{"compound": "clean Mo(110) vs. amorphous SiO₂ with 4.1 OH/nm²", "system": "initial uptake of MoCl5 after the inhibitor butyl(dimethylamino)dimethylsilane (100 Pa; a full layer wherever it stays), precursor gas at 10 Pa", "method": "transition-state theory on optB88-vdW//r²SCAN+rVV10 (no better than guessing on published processes)", "remark": "r2SCAN+rVV10 missed its lab check on sticking probabilities; first steps on ideal surfaces, not a film's selectivity; one patch of a glass that a learned potential made; the slab has a lower form; this approach missed its lab check on selectivity; uptake on Mo(110) is rough; uptake on SiO2 is rough", "log10 of the uptake selectivity for Mo(110) over SiO₂ (ratio of rates) at 250 °C": 8.8, "log10 of the uptake selectivity for Mo(110) over SiO₂ (ratio of rates) at 400 °C": 7.8}